Computed values

SiO2 (amorphous, 4.1 surface OH per nm²), surface O atom (bonded to Si, and to W of the adsorbate; 0.4 Å below the adsorbate-free surface's top heavy atom) beside the adsorbed product of the step O-H* + O-W(NtBu)2(NMe2)* → (O)2W(NtBu)2* + HNMe2 (earlier: W(NtBu)2(NMe2)2 binds at O-H and loses NMe2 as HNMe2), areal coverage of 0.69 per square nanometer by r2SCAN+rVV10 (remark: one small patch, and a learned potential made the glass; the surface is metastable, as it has a lower form; the product may have lower forms) -> oxygen–silicon bond length 1.61 Å, surface–adsorbate O–W bond length 1.95 Å